Calculated properties

DFT (PBEsol) run on Hf4MoIr3 intermetallic [I4/mmm, tetragonal] finished: C33 = 367.5 GPa, C44 = 84.64 GPa, Poisson's ratio (Voigt–Reuss–Hill average) = 0.316, polycrystalline longitudinal sound velocity = 4.475 km s⁻¹, vt (polycrystal) = 2.321 km s⁻¹, θD from the mean sound velocity = 300.3 K
HSE06 hybrid DFT run on Cs3NbO8 (cesium niobium oxide) [I-42m, tetragonal], on the lattice of Rb3NbO8 finished: C33 = 56.83 GPa, C44 = 8.97 GPa, Poisson's ratio (Voigt–Reuss–Hill average) = 0.368, polycrystalline longitudinal sound velocity = 3.792 km s⁻¹, vt (polycrystal) = 1.734 km s⁻¹, θD from the mean sound velocity = 225.1 K